Calculated properties

- reaction Ru(Me-amd)2(CO)2* + O* → Ru(CH3NC(CH2)NCH3)(Me-amd)(CO)2* + OH* on Ru(10-11), Me-amd: N,N'-dimethylacetamidinate: harmonic transition-state theory on r2SCAN+rVV10//rev-vdW-DF2 (remark: the same calculation in rev-vdW-DF2 missed its lab check on barriers; the barrier may be too low, as DFT didn't follow the whole path) log10 of the forward rate constant in s⁻¹ (200 °C, per site at unit coverages) 1.0, log10 of the forward rate constant in s⁻¹ (300 °C, per site at unit coverages) 3.0, log10 of the forward rate constant in s⁻¹ (400 °C, per site at unit coverages) 4.5, log10 of the backward rate constant in s⁻¹ (300 °C, per site at unit coverages) 2.5
- reaction cyclo[C(CH2CH3)CH2CHCHCHCH]* → PhEt* + H* on Mo(110), PhEt: ethylbenzene: harmonic transition-state theory on r2SCAN+rVV10//rev-vdW-DF2 (remark: the same calculation in rev-vdW-DF2 missed its lab check on barriers) log10 of the forward rate constant in s⁻¹ (200 °C) 13.0, log10 of the forward rate constant in s⁻¹ (300 °C) 13.1, log10 of the forward rate constant in s⁻¹ (400 °C) 13.1, log10 of the backward rate constant in s⁻¹ (300 °C, per site at unit coverages) 3.4
- SiIOH(ads) → SiOH(ads) + I(ads) on hexagonal MoSi₂(101̄1) (Si termination): harmonic transition-state theory on RPBE//rev-vdW-DF2 (remark: the saddle has no imaginary mode on a rigid slab; the barrier may be too low, as DFT didn't follow the whole path) log10 of the forward rate constant in s⁻¹ (200 °C) 10.4, log10 of the forward rate constant in s⁻¹ (300 °C) 11.0, log10 of the forward rate constant in s⁻¹ (400 °C) 11.4
- conversion of the adsorbed amidinate complex Al(Me-amd)Cl₂ to surface-bound Al(Me-amd)Cl and Cl species on NiAl(110) terminated by a mixed aluminum–nickel layer, Me-amd: N,N'-dimethylacetamidinate: harmonic transition-state theory on optB88-vdW//rev-vdW-DF2 (remark: the same calculation in rev-vdW-DF2 missed its lab check on barriers; the saddle has no imaginary mode on a rigid slab; close to its periodic image, so may depend on the cell's size; DFT didn't follow the whole path) log10 of the forward rate constant in s⁻¹ (200 °C) 10.3, log10 of the forward rate constant in s⁻¹ (300 °C) 11.0, log10 of the forward rate constant in s⁻¹ (400 °C) 11.5, log10 of the backward rate constant in s⁻¹ (300 °C, per site at unit coverages) 13.1, log10 of the reaction probability per collision from the gas (300 °C) 0.0
- reaction H2* → 2 H* on Al-terminated θ-CuAl2(001) precovered with 8.2 CH3 per nm², supercell area of 1.46 nm²: harmonic transition-state theory on rev-vdW-DF2 (remark: this method missed its lab check on clean surfaces' barriers; the surface itself rearranges) log10 of the forward rate constant in s⁻¹ (200 °C) 1.0, log10 of the forward rate constant in s⁻¹ (300 °C) 2.5, log10 of the forward rate constant in s⁻¹ (400 °C) 3.5, log10 of the backward rate constant in s⁻¹ (300 °C, per site at unit coverages) 2.9, log10 of the reaction probability per collision from the gas (300 °C, if the layer doesn't block it) -9.2
- NHNH* → 2 NH* on N/Ti-terminated TiN(100): harmonic transition-state theory on r2SCAN+rVV10//rev-vdW-DF2 (remark: the same calculation in rev-vdW-DF2 missed its lab check on barriers) log10 of the forward rate constant in s⁻¹ (200 °C) -1.6, log10 of the forward rate constant in s⁻¹ (300 °C) 1.2, log10 of the forward rate constant in s⁻¹ (400 °C) 3.2, log10 of the backward rate constant in s⁻¹ (300 °C, per site at unit coverages) -3.0, log10 of the reaction probability per collision from the gas (300 °C) 0.0
- dissociation of adsorbed WF₅ into adsorbed WF₄ and F on W(110): harmonic transition-state theory on optB88-vdW//rev-vdW-DF2 (remark: the same calculation in rev-vdW-DF2 missed its lab check on barriers; the saddle is mainly another motion than the bond's breaking) log10 of the forward rate constant in s⁻¹ (200 °C) 9.3, log10 of the forward rate constant in s⁻¹ (300 °C) 9.9, log10 of the forward rate constant in s⁻¹ (400 °C) 10.2, log10 of the backward rate constant in s⁻¹ (300 °C, per site at unit coverages) 4.4
- reaction Ir(C2H4)2(Cp)* → Ir(cyclo[CCHCHCHCH])(C2H4)2* + H* on Ir(211): harmonic transition-state theory on RPBE//rev-vdW-DF2 (remark: it probably has a faster way to split; no saddle was found on the path) log10 of the forward rate constant in s⁻¹ (200 °C) 9.3, log10 of the forward rate constant in s⁻¹ (300 °C) 10.1, log10 of the forward rate constant in s⁻¹ (400 °C) 10.7, log10 of the backward rate constant in s⁻¹ (300 °C, per site at unit coverages) -11.2, log10 of the reaction probability per collision from the gas (300 °C) -1.7
- dissociation of adsorbed BH₂F into adsorbed BHF and H on Rh(211): harmonic transition-state theory on RPBE//rev-vdW-DF2 (remark: further bonds break past the saddle) log10 of the forward rate constant in s⁻¹ (200 °C) 8.8, log10 of the forward rate constant in s⁻¹ (300 °C) 9.7, log10 of the forward rate constant in s⁻¹ (400 °C) 10.4, log10 of the reaction probability per collision from the gas (300 °C) 0.0
- reaction of adsorbed NbBr with adsorbed H to give adsorbed Nb and adsorbed HBr on the Si-terminated (101̄2) surface of NbSi₂: harmonic transition-state theory on optB88-vdW//rev-vdW-DF2 (remark: the same calculation in rev-vdW-DF2 missed its lab check on barriers; only an estimate, as no saddle converged) log10 of the forward rate constant in s⁻¹ (200 °C, per site at unit coverages) -12.8, log10 of the forward rate constant in s⁻¹ (300 °C, per site at unit coverages) -8.2, log10 of the forward rate constant in s⁻¹ (400 °C, per site at unit coverages) -4.9
- *AlH(CH₃)₂ + *TaBr₅ → *AlH(CH₃)₂Br + *TaBr₄ on Al-terminated Al₃Ta(110): harmonic transition-state theory on rev-vdW-DF2 (remark: this method missed its lab check on barriers; further bonds break past the saddle) log10 of the forward rate constant in s⁻¹ (200 °C, per site at unit coverages) 9.9, log10 of the forward rate constant in s⁻¹ (300 °C, per site at unit coverages) 10.4, log10 of the forward rate constant in s⁻¹ (400 °C, per site at unit coverages) 10.7, log10 of the backward rate constant in s⁻¹ (300 °C, per site at unit coverages) 1.1
- dissociation of adsorbed CH₃CH₂CH₃ into CH₃CH₂CH₂* and H* on Si-terminated TaSi₂(101̄2): harmonic transition-state theory on optB88-vdW//rev-vdW-DF2 (remark: the same calculation in rev-vdW-DF2 missed its lab check on barriers) log10 of the forward rate constant in s⁻¹ (200 °C) -1.6, log10 of the forward rate constant in s⁻¹ (300 °C) 0.7, log10 of the forward rate constant in s⁻¹ (400 °C) 2.3, log10 of the backward rate constant in s⁻¹ (300 °C, per site at unit coverages) 0.8, log10 of the reaction probability per collision from the gas (300 °C) -10.9
- elementary step Al(CH₃CH(CH₂)CH₃)3Cl* → Al(CH₃CH(CH₂)CH₃)3* + Cl* over the Al–Rh-terminated (110) surface of RhAl: harmonic transition-state theory on r2SCAN+rVV10//rev-vdW-DF2 (remark: the same calculation in rev-vdW-DF2 missed its lab check on barriers; the barrier may be too low, as DFT didn't follow the whole path) log10 of the forward rate constant in s⁻¹ (200 °C) 8.0, log10 of the forward rate constant in s⁻¹ (300 °C) 8.9, log10 of the forward rate constant in s⁻¹ (400 °C) 9.6, log10 of the backward rate constant in s⁻¹ (300 °C, per site at unit coverages) 4.8
- formation of Mo(NH₂)F₂* and H* from Mo(NH₃)F₂* on the Mo/N-terminated β-Mo₂N(001) slab: harmonic transition-state theory on RPBE//rev-vdW-DF2 log10 of the forward rate constant in s⁻¹ (200 °C) 1.9, log10 of the forward rate constant in s⁻¹ (300 °C) 3.7, log10 of the forward rate constant in s⁻¹ (400 °C) 5.0, log10 of the backward rate constant in s⁻¹ (300 °C, per site at unit coverages) 0.0
- decomposition of adsorbed TaNF₃ to adsorbed TaNF₂ and adsorbed F on the nitrogen-terminated (101̄1) face of ε-TaN: harmonic transition-state theory on optB88-vdW//rev-vdW-DF2 (remark: the same calculation in rev-vdW-DF2 missed its lab check on barriers) log10 of the forward rate constant in s⁻¹ (200 °C) 7.9, log10 of the forward rate constant in s⁻¹ (300 °C) 8.8, log10 of the forward rate constant in s⁻¹ (400 °C) 9.4, log10 of the backward rate constant in s⁻¹ (300 °C, per site at unit coverages) 3.7
- the reaction Ti(N(CH3)2)(Cp)* → Ti(N(CH3)2)* + (Cp)* on Si-terminated TiSi(210) (axes b < c < a): harmonic transition-state theory on optB88-vdW//rev-vdW-DF2 (remark: the same calculation in rev-vdW-DF2 missed its lab check on barriers) log10 of the forward rate constant in s⁻¹ (200 °C) -8.6, log10 of the forward rate constant in s⁻¹ (300 °C) -4.7, log10 of the forward rate constant in s⁻¹ (400 °C) -2.0, log10 of the backward rate constant in s⁻¹ (300 °C, per site at unit coverages) 6.5
- the reaction SiCl2N(CH3)2* → N(CH3)2* + SiCl2* on Si-terminated C54-TiSi2(111): harmonic transition-state theory on RPBE//rev-vdW-DF2 log10 of the forward rate constant in s⁻¹ (200 °C) 8.2, log10 of the forward rate constant in s⁻¹ (300 °C) 9.2, log10 of the forward rate constant in s⁻¹ (400 °C) 9.9, log10 of the backward rate constant in s⁻¹ (300 °C, per site at unit coverages) 11.9
- decomposition of adsorbed cyclo[CH(SiCl)CHCHCHCH] to adsorbed cyclo[CH(Si)CHCHCHCH] and adsorbed Cl on Si-terminated IrSi(011) (cell axes b < a < c): harmonic transition-state theory on rev-vdW-DF2 (remark: this method missed its lab check on barriers; the saddle is mainly another motion than the bond's breaking) log10 of the forward rate constant in s⁻¹ (200 °C) 5.8, log10 of the forward rate constant in s⁻¹ (300 °C) 7.2, log10 of the forward rate constant in s⁻¹ (400 °C) 8.2, log10 of the backward rate constant in s⁻¹ (300 °C, per site at unit coverages) 7.5
- the reaction Hdmap* → dmap* + H* on Ni/Si-terminated NiSi(111), Hdmap: 1-dimethylamino-2-propanol, dmap: 1-dimethylamino-2-propoxide: harmonic transition-state theory on optB88-vdW//rev-vdW-DF2 (remark: the same calculation in rev-vdW-DF2 missed its lab check on barriers) log10 of the forward rate constant in s⁻¹ (200 °C) 8.9, log10 of the forward rate constant in s⁻¹ (300 °C) 9.4, log10 of the forward rate constant in s⁻¹ (400 °C) 9.7, log10 of the backward rate constant in s⁻¹ (300 °C, per site at unit coverages) -3.4, log10 of the reaction probability per collision from the gas (300 °C) 0.0
- Cu(C₂H₅)* + H* → Cu* + C₂H₆* on Cu(111): harmonic transition-state theory on optB88-vdW//rev-vdW-DF2 (remark: the same calculation in rev-vdW-DF2 missed its lab check on barriers; the saddle is only one stage's, and another may be higher; DFT didn't follow the whole path) log10 of the forward rate constant in s⁻¹ (200 °C, per site at unit coverages) 5.5, log10 of the forward rate constant in s⁻¹ (300 °C, per site at unit coverages) 6.8, log10 of the forward rate constant in s⁻¹ (400 °C, per site at unit coverages) 7.7, log10 of the backward rate constant in s⁻¹ (300 °C, per site at unit coverages) 0.9
- the reaction CH3* → CH2* + H* on Si-terminated CoSi2(111): harmonic transition-state theory on rev-vdW-DF2 (remark: this method missed its lab check on barriers) log10 of the forward rate constant in s⁻¹ (200 °C) 6.0, log10 of the forward rate constant in s⁻¹ (300 °C) 7.1, log10 of the forward rate constant in s⁻¹ (400 °C) 7.9, log10 of the backward rate constant in s⁻¹ (300 °C, per site at unit coverages) 9.5
- reaction Al(N(CH3)2)3* → Al(N(CH3)2)2* + N(CH3)2* on Al-terminated Al3Ti(110): harmonic transition-state theory on RPBE//rev-vdW-DF2 (remark: the saddle has no imaginary mode on a rigid slab; the barrier may be too low, as DFT didn't follow the whole path) log10 of the forward rate constant in s⁻¹ (200 °C) 6.3, log10 of the forward rate constant in s⁻¹ (300 °C) 7.4, log10 of the forward rate constant in s⁻¹ (400 °C) 8.3, log10 of the backward rate constant in s⁻¹ (300 °C, per site at unit coverages) 2.0, log10 of the reaction probability per collision from the gas (300 °C) -4.8
- dissociation of adsorbed HCHO into HCO* and H* on Si-terminated NiSi₂(111): harmonic transition-state theory on optB88-vdW//rev-vdW-DF2 (remark: the same calculation in rev-vdW-DF2 missed its lab check on barriers) log10 of the forward rate constant in s⁻¹ (200 °C) -1.3, log10 of the forward rate constant in s⁻¹ (300 °C) 1.2, log10 of the forward rate constant in s⁻¹ (400 °C) 2.9, log10 of the backward rate constant in s⁻¹ (300 °C, per site at unit coverages) 5.5, log10 of the reaction probability per collision from the gas (300 °C) -3.3
- CH₃CH₂CH₂CH* → CH₃CH₂CH₂C* + H* step on ruthenium/silicon-terminated CsCl-type RuSi(110): harmonic transition-state theory on RPBE//rev-vdW-DF2 log10 of the forward rate constant in s⁻¹ (200 °C) 11.4, log10 of the forward rate constant in s⁻¹ (300 °C) 11.7, log10 of the forward rate constant in s⁻¹ (400 °C) 11.9, log10 of the backward rate constant in s⁻¹ (300 °C, per site at unit coverages) 9.2
- the reaction CH3CH(CH)NCH* → CH3CHCH* + HCN* on Al/Co-terminated CoAl(110): harmonic transition-state theory on optB88-vdW//rev-vdW-DF2 (remark: the same calculation in rev-vdW-DF2 missed its lab check on barriers) log10 of the forward rate constant in s⁻¹ (200 °C) 8.0, log10 of the forward rate constant in s⁻¹ (300 °C) 9.0, log10 of the forward rate constant in s⁻¹ (400 °C) 9.7, log10 of the backward rate constant in s⁻¹ (300 °C, per site at unit coverages) 1.2